Calculated properties

Task: estimate the RPBE//r²SCAN+rVV10 result for the etch step (*Si)SiH3 + H2O(g) → *SiH + SiH3(OH)(g) (H2O breaking the last Si-Si back bond) on H-terminated Si(111) with one H per top-layer Si atom (1.15 nm² surface cell) (remark: not checked against measurements).
Answer: adsorption energy before reaction (negative if bound) 0.06 eV, overall reaction energy, separated reactants to separated products -0.55 eV, ΔE from separated reactants to adsorbed products, prior to desorption -0.40 eV and desorption energy of the gaseous reaction product -0.14 eV

Task: estimate the rev-vdW-DF2 result for HCl adsorbed on Al-terminated θ-CuAl2(001) precovered with 13.7 O per nm² (1.46 nm² cell) (remark: the surface itself rearranges; the layer rearranges into a lower form than its reference; an adsorbed state may be short-lived; the layer has a lower arrangement that the search missed; may include a further rebuilding of the surface).
Answer: net charge of the adsorbed species by Bader analysis 0.00 e, ΔΦ (after minus before adsorption) -0.14 eV and highest harmonic wavenumber of the adsorbate 2704 cm^-1

Task: estimate the r²SCAN+rVV10 result for the reaction Hf(MeCp)2Me(OMe) → C14H19HfO* + H* (by C-H scission; Hf(MeCp)2Me(OMe) = methoxo(methyl)bis(methylcyclopentadienyl)hafnium) at a full inhibitor layer of acetylacetone (enol) (bound by Hacac → C5H7O2* + ½ H2; 2.5 per nm²), less one molecule per cell, on clean Ru(0001) (1.57 nm² supercell).
Answer: q_Bader of the reacting Ru atom at the transition state 0.09 e, q_Bader of the reacting C atom at the transition state -0.25 e and q_Bader of the reacting H atom at the transition state -0.02 e

Task: estimate the r²SCAN+rVV10 result for pseudomorphic Re on Au(100) (2 monolayers).
Answer: work function 4.44 eV, minimum interatomic distance between the first monolayer and substrate Au 2.96 Å, first-layer Bader charge per atom 0.26 e, top-layer spin magnetic moment per atom (Hirshfeld, absolute value) 0.00 Bohr magnetons and E_d − E_F of the surface layer -0.63 eV

Q: What does B2GP-PLYP-D3(BJ)//ωB97X-D3(BJ) give for the gas-phase dissociation 1,3-C4H6 → CH2CHCHCH + H (parent molecule: 1,3-butadiene) (remark: not checked against measurements)?
A: The BDE at 0 K is 4.74 eV.

Task: estimate the r²SCAN + transition-state theory with a kT/h prefactor result for an O vacancy near the interface of orthorhombic Hf0.5Zr0.5O2(100) on amorphous SiO2 (1.8 Å into the orthorhombic Hf0.5Zr0.5O2 from interface 1, total charge +1, reaction: H in the O vacancy → the vacancy + H on a nearby anion) (remark: one path at one site in one model; not checked against measurements).
Answer: log10 k_f (k_f in s⁻¹, ZPE-corrected) at 125 °C -25.8 and log10 k_f (k_f in s⁻¹, ZPE-corrected) at 400 °C -9.7

Q: What does binary-encounter-Bethe (BEB) theory on Hartree-Fock orbitals with an ωB97M-V threshold give for gaseous PCl2(OSiMe3) (name: dichloro(trimethylsiloxy)phosphine) (remark: not checked against measurements)?
A: The electron-impact ionisation rate coefficient for Maxwellian electrons at kT = 2 eV is 3.4e-16 m³/s, the electron-impact ionisation rate coefficient for Maxwellian electrons at kT = 3 eV is 3.2e-15 m³/s, the electron-impact ionisation rate coefficient for Maxwellian electrons at kT = 5 eV is 2.4e-14 m³/s and the electron-impact ionisation rate coefficient for Maxwellian electrons at kT = 10 eV is 1.4e-13 m³/s.

Task: estimate the scalar-relativistic r²SCAN result for an isolated pair of neutral Rh and Pt atoms (lowest electronic state found, spin-unrestricted).
Answer: spin-squared expectation value ⟨S²⟩ at 0.4 Å 8.76, spin-squared expectation value ⟨S²⟩ at 0.45 Å 4.02, spin-squared expectation value ⟨S²⟩ at 0.5 Å 0.75, spin-squared expectation value ⟨S²⟩ at 0.6 Å 3.76, spin-squared expectation value ⟨S²⟩ at 0.7 Å 3.76 and spin-squared expectation value ⟨S²⟩ at 0.8 Å 3.76

Task: estimate the DFT (r2SCAN) result for N_O in low-density a-InGaZnO4 (4.75 g/cm³) (n-type limit (E_F at the CBM), references ½N2 and ½O2) (remark: a learned potential made the glass; not checked against measurements, and a related check on crystals missed; a single hole may be bound too weakly).
Answer: site-to-site variation (standard deviation) of ΔH_f for the defect with charge 0 0.18 eV

Task: estimate the hybrid DFT (HSE06) result for ZrO2:Co (Pca2₁, 9.38% cation-site substitution, 4.69% of O sites vacant for charge balance) (at zero stress, single quasirandom Zr29Co3O61 supercell without domain walls, tensor axes: 1 long axis, 3 along P (P = 0 in fluorite)) (remark: not checked against measurements).
Answer: elastic modulus C11 315 GPa, elastic modulus C22 359 GPa, elastic modulus C33 364 GPa, elastic modulus C23 135 GPa, elastic modulus C13 110 GPa and elastic modulus C12 131 GPa

Q: What does DFT (r2SCAN) give for zb-AlN:Sc with Sc on 16.7% of cation sites (fully relaxed Al40Sc8N48 supercell, one special quasi-random structure)?
A: The cell parameter a is 4.454 Å.

Task: estimate the rev-vdW-DF2 result for Mo(NH)Cl adsorbed on Mo/N-terminated β-Mo2N(001).
Answer: shortest Mo-Mo bond length at the adsorbate/surface interface 2.66 Å, shortest adsorbate-to-substrate Cl–Mo bond distance 2.54 Å, shortest adsorbate-to-substrate N–Mo bond distance 2.05 Å, internal Mo-Cl bond length of the adsorbate 2.37 Å, internal Mo-N bond length of the adsorbate 1.86 Å and internal N-H bond length of the adsorbate 1.02 Å

Task: estimate the r²SCAN+rVV10 result for layered hexagonal (held flat) Al0.67Sc0.33N with Mg on 6.25% of the cation sites and compensating vacancies on 2.08% of the N sites (stress-free, one quasi-random Al29Sc16Mg3N47 cell) (remark: not checked against measurements).
Answer: ΔE relative to wurtzite 61.0 meV per formula unit

Q: What does r²SCAN+rVV10 give for polar orthorhombic (Pca21) HfO2 (pinned to the (001) surface mesh of the polar phase at -2% biaxial strain, own lowest-energy film orientation)?
A: The mean Bader charge on Hf atoms is 2.73 e and the mean Bader charge on O atoms is -1.36 e.

Task: estimate the LAK result for Pd3Bi2Se2 in C2/m (r2SCAN structure, axes c < b < a).
Answer: mean Fermi velocity v_F 6.53 ×10⁵ m/s

Task: estimate the r²SCAN+rVV10 result for wurtzite AlN with Mg on 8.33% of the cation sites and Hf on 8.33% of the cation sites (stress-free, one quasi-random Al40Mg4Hf4N48 cell, single domain) (remark: not checked against measurements).
Answer: piezoelectric tensor component e33 1.91 C m⁻², piezoelectric tensor component e31 -0.67 C m⁻², piezoelectric tensor component e15 -0.31 C m⁻² and e31,eff of a substrate-clamped thin film -1.40 C m⁻²